Computed values

## amorphous Al2O3 on monolayer MoS2, added S atom (bonded to 3 Al at 2.23 to 2.38 Å; 1.0 Å into the amorphous Al2O3 from the interface) at S on O's site (charge 0; 1.0 Å into the amorphous Al2O3 from the interface) in a stack
HSE06 on HSE06+D3(BJ) geometries results
remark: one small model of the interface
ground-state IAO charge of S: -0.50 e